First-principles data

compound  symmetry  case  method  remark  result
interstitial H in amorphous InGaZnO4 (cooling rate of 270 × 10¹² K/s)  -  independent structural model 7 with 168 atoms  DD-PBE0 + transition-state theory with r²SCAN prefactors  a learned potential made the glass; the activation energy is too high, to judge by measurements  activation energy of diffusion for the defect in the +1 charge state, 100–400 °C 1.32 eV; log10 of the diffusion pre-exponential factor D_0 in cm²/s, charge state +1, 100 to 400 °C -0.6
gaseous AlHBr2  -  -  PBE0-D3(BJ)  -  permanent electric dipole moment 0.86 D; highest occupied molecular orbital (HOMO) level -8.63 eV; calculated HOMO-LUMO gap 6.99 eV; zero-point energy, E_ZPE 23.9 kJ mol⁻¹; standard absolute entropy, 298 K 311 J/(mol K)
gaseous Hf(OMe)4(OH2)  -  name: aquatetramethoxohafnium  B2GP-PLYP-D3(BJ)//ωB97X-D3(BJ)  not checked against measurements; more diffuse functions might bind the anion more; the ion is at best metastable  EA (adiabatic) -0.11 eV; anion VDE 0.09 eV
amorphous HfO2 with 6.7 OH per 100 Å² of surface  -  reaction butanal → butanal* (bound by its C and its O), supercell area 1.19 nm², p_gas = 10 Pa  transition-state theory on rev-vdW-DF2//r²SCAN+rVV10  this method missed its lab check on sticking probabilities; one patch of a glass that a learned potential made; with estimated vibrations  base-10 logarithm of the unimolecular rate constant from the adsorbed state in s⁻¹ at 250 °C 8.5
two-atom system of uncharged Ir and Pt in free space  -  lowest-energy state found, with respect to the isolated atoms  scalar-relativistic MP2  not checked against measurements  interaction energy ΔE_int at 0.45 Å 7867.5 eV; interaction energy ΔE_int at 0.5 Å 5478.7 eV; interaction energy ΔE_int at 1 Å 318.2 eV
La substituting for Hf paired with an O vacancy at the 180° domain wall on (110) in polar orthorhombic (Pca2₁) HfO2  -  with the tetragonal pattern reversed and the polar layers in register, charge +1, defect at (0, 0, 0) and (0.25, -0.25, 0.25) of the non-polar parent's cell, 3-fold O site, one defect per 73 Å² of wall  r²SCAN+rVV10  not checked against measurements; uncorrected for its images' field, which can attract the wall  magnitude of ΔE between the domains on either side of the wall 0.001 eV
bond scission of adsorbed CH3Br that gives CH3* and Br* on molybdenum (110)  -  -  optB88-vdW//rev-vdW-DF2  not checked against measurements  Δ_rE for separately adsorbed species -2.36 eV
two-atom system of uncharged Na and Co in free space  -  lowest electronic state located, positive if the negative end points away from Co  scalar-relativistic r²SCAN  -  dipole moment at R = 0.45 Å 1.20 D; dipole moment at R = 0.5 Å 0.45 D; dipole moment at R = 0.6 Å -0.76 D; dipole moment at R = 0.7 Å -1.64 D; dipole moment at R = 0.8 Å -2.39 D; dipole moment at R = 0.9 Å -2.85 D
two-atom system of uncharged Rb and Bi in free space  -  lowest-energy state found, with respect to the isolated atoms  scalar-relativistic Hartree-Fock  not checked against measurements; lacks spin-orbit coupling, which matters here  interaction energy ΔE_int at 1.8 Å 17.99 eV; interaction energy ΔE_int at 2 Å 9.953 eV; interaction energy ΔE_int at 2.2 Å 5.861 eV; interaction energy ΔE_int at 2.4 Å 3.592 eV; interaction energy ΔE_int at 2.6 Å 1.928 eV; interaction energy ΔE_int at 2.8 Å 0.995 eV
diffusion of the Si self-interstitial along the Σ11 (113)[1-10] symmetric tilt grain boundary in fluorite CoSi2  -  -  DFT (PBEsol)  not checked against measurements; may depend on the cell's width  E_m along [1-10] 1.11 eV; E_m along [33-2] 1.11 eV
SiCl4 on Si(100)-(2×1) where every dimer carries one NH2 on one atom and one H on the other, the NH2 always on the same side of the row  -  not dissociated, surface concentration 0.85E14 cm-2  RPA+rSE@PBEsol//r²SCAN+rVV10  not checked against measurements  adsorption energy E_ads (negative = exothermic) -0.49 eV
H interstitial solute at the Sigma 3 (112) symmetric tilt grain boundary with [1-10] tilt axis in CsCl-type NiAl  -  area per solute atom of 0.80 nm²  RPBE  not checked against measurements  most negative segregation energy from an interstitial site in bulk NiAl (negative if segregation is favoured) -0.33 eV
dissociative ionization of gas-phase ZrH2F2 by electron impact to give ZrHF2⁺ + H + 2e⁻  -  -  r²SCAN-D4//ωB97X-D3(BJ)  not checked against measurements  thermochemical threshold E_th(0 K) 10.73 eV
Mo5Si3  I4/mcm  interstitial Cl  RPBE  not checked against measurements; a host atom left its site as it relaxed  ΔE_f relative to the most stable Cl site (Mo-rich limit set by E_f = 0 for a native defect) 3.30 eV; ΔE_f relative to the most stable Cl site (Si-rich limit set by E_f = 0 for a native defect) 3.29 eV; formation energy above that of the most favorable Cl site, for chemical potentials at the middle of their allowed range 2.81 eV
interstitial H in amorphous Ga-Zn oxide (Ga:Zn = 1:5)  -  150-atom sample no. 2, Fermi level at the conduction band minimum, against ½H2  DD-PBE0  a learned potential made the glass; not checked against measurements  E_form (q = +1, most stable site) -0.46 eV; energy of formation at the most favourable site (charge -1, only the hydride included at -1) -0.65 eV; E_form at the most stable site (OH beside 2 trapped e⁻, q = -1) -0.48 eV
monoclinic ZrO2  No. 14  oxygen self-interstitial adjacent to an oxygen self-interstitial, charge +1, spin 1/2, about C1 symmetry, nucleus: O with 1 O at 1.45 Å and 3 Zr at 2.14 to 2.37 Å, part of the defect, 3.83 Å from the atom with the most spin  PBEsol on HSE06 geometries  -  Fermi contact hyperfine coupling a_iso of ¹⁷O 0.32 MHz; ¹⁷O dipolar hyperfine coupling T (A∥ = a_iso + 2T) -0.14 MHz; ¹⁷O quadrupole coupling constant -16.4 MHz; spin-up minus spin-down electron count in the atom's Voronoi cell -0.001 electrons
pseudomorphic Nb/Ir(110)  -  -  DFT (PBEsol)  the same calculation in r2SCAN+rVV10 missed its lab check on wetting; the program warned about an electronic state  binding energy per atom of the first monolayer relative to free atoms (positive = bound) 8.81 eV
180° DW on (10-10) in wurtzite-type ZnSe  -  zigzag inversion domain boundary IDB*  r²SCAN+rVV10  not checked against measurements  areal energy density of the domain wall 149.4 mJ/m²; domain-wall motion barrier per unit wall area 237.4 mJ/m²; critical field for barrierless motion of the entire domain wall at 0 K 27 MV/cm; polarisation difference between the two domains separated by the wall 116.6 μC/cm2
Si-terminated fluorite CoSi2(111) under a thin melt-quenched TaN layer  -  layer of 44 atoms per nm², mean of 2 samples, cut with its top layer 0.77 Å above the next (Co) layer, 147 Å² surface cell  r2SCAN meta-GGA  a learned potential made the layer  average Co-N bonding distance, added atoms to substrate atoms 2.08 Å; average Co-Ta bonding distance, added atoms to substrate atoms 2.85 Å; average Si-N bonding distance, added atoms to substrate atoms 1.81 Å; average Si-Ta bonding distance, added atoms to substrate atoms 2.76 Å
clean silver (111) surface  -  ordered monolayer of the thiol C4H10S (R-SH → RS* + ½ H2, R = butyl)  BEEF-vdW on rev-vdW-DF2 geometries  this kind of calculation missed its lab check; without the metal adatoms that real thiolates bind  most stable coverage by energy per molecule (among 3.97, 4.63 and 5.56) 3.97 molecules/nm²
surface reaction CNC(CH3)NC* + O* ⟶ CNC(CH2)NC* + OH* on the Ru(0001) slab  -  -  rev-vdW-DF2  not checked against measurements  Δ_rE for separately adsorbed species 0.78 eV
Al_6 on bare Ge(100)-p(2×2) with tilted (buckled) dimers  -  before reaction with the surface  r²SCAN+rVV10  this method missed its lab check; may include a change of the surface itself; an atom lies within the surface; a larger cell may hold a lower, longer shape; the flat form isn't level  energy of the heaped or upright form less the flat-lying form 0.68 eV
pristine W(110)  -  reaction AlMe3 → C3H8Al* + H* (by C-H scission; AlMe3 = trimethylaluminium) at a full inhibitor layer of acetic acid (bound by AcOH → C2H3O2* + ½ H2; 7.4 per nm²), cell footprint 1.48 nm²  r²SCAN+rVV10  not checked against measurements; the inhibitors move aside, over an unknown barrier  transition-state energy referenced to the reactants at infinite separation 2.31 eV; activation energy from the adsorbed state 3.61 eV; increase in TS energy caused by the inhibitor, relative to the uninhibited surface, each at its best site 4.13 eV; reaction energy from the separated reactants to the adsorbed products 2.00 eV
the aqueous cleavage of the Si-O bond of SiF3-OSi(OH)2F (a cluster model of SiO2) by HF  -  3 further explicit waters, etchant at 1 mol/L, associative path  r²SCAN-D4/SMD//B3LYP-D4  this method missed its lab check  largest free energy barrier at 25 °C measured from the reactants or any preceding minimum 22.4 kJ mol⁻¹; per-bond log10 TST rate (rate in s⁻¹) for 1 M etchant at T = 25 °C 8.9